r2SCAN run on GaCuU in P6₃/mmc, no. 194 finished: ε′(633 nm) = 4.7, imaginary part of the dielectric function at 633 nm = 25
r2SCAN run on Sr2Mg6Zn3 in P-62m finished: ε′(633 nm) = -15, imaginary part of the dielectric function at 633 nm = 6.3
r2SCAN run on Zn₂Mg₅Ba in Immm, no. 71 finished: ε′(633 nm) = -14, imaginary part of the dielectric function at 633 nm = 18
r2SCAN run on Sr3In9Ga2 in Immm finished: ε′(633 nm) = -8.1, imaginary part of the dielectric function at 633 nm = 25
r2SCAN run on Ti2Mn3Ga in P63/mmc finished: ε′(633 nm) = -0.03, imaginary part of the dielectric function at 633 nm = 26
r2SCAN run on LaMgPd2Si2 in P-3m1 finished: ε′(633 nm) = -1.9, imaginary part of the dielectric function at 633 nm = 7.4
r2SCAN run on In₂AuAg₆ in C2/m, no. 12 finished: ε′(633 nm) = -17, imaginary part of the dielectric function at 633 nm = 11
r2SCAN run on Ga₃InZn₄Sr₂ in P-4m2, no. 115 finished: ε′(633 nm) = -2.2, imaginary part of the dielectric function at 633 nm = 15
r2SCAN run on Sn₂Ti₄N in I4/mmm, no. 139 finished: ε′(633 nm) = 2.8, imaginary part of the dielectric function at 633 nm = 17
r²SCAN+rVV10 run on AuGe₃Te₄ in Amm2, no. 38 finished: ε′(633 nm) = -18, imaginary part of the dielectric function at 633 nm = 36
r2SCAN run on V₄TiZr in I-4m2, no. 119 finished: ε′(633 nm) = 1.1, imaginary part of the dielectric function at 633 nm = 34
r2SCAN run on Au₂Pd₁₅La₂ in R-3m, no. 166 finished: ε′(633 nm) = -2.7, imaginary part of the dielectric function at 633 nm = 19
r2SCAN run on RhPtZn in Cm finished: ε′(633 nm) = -14, imaginary part of the dielectric function at 633 nm = 22
r2SCAN run on MgTiNiRh in F-43m finished: ε′(633 nm) = 4.6, imaginary part of the dielectric function at 633 nm = 18
r2SCAN run on GaNiSc₄ in P2₁/m, no. 11 finished: ε′(633 nm) = -0.27, imaginary part of the dielectric function at 633 nm = 18
r2SCAN run on ZnPt₁₂Hf₃ in P4/mmm, no. 123 finished: ε′(633 nm) = 19, imaginary part of the dielectric function at 633 nm = 43